Calculated properties

| Compound | System | Functional | Remark | Segregation energy from a substitutional site in bulk CoSi2 (negative if bound) [eV] |
|---|---|---|---|---|
| Ta on an interfacial Si site (coincidence interface, Si-terminated CoSi2(111) / β-Si3N4(0001)) | substituting for Si 0.7 Å from the interface plane, one solute atom per 0.49 nm², matched at 4:1 surface cells, rotated by 0°, Si3N4 strained by -1.2% and -1.2% | DFT-r2SCAN | not checked against measurements; an idealized interface, with no sites tried inside the Si3N4; depends on the coverage, as the cell is narrow | -0.20 |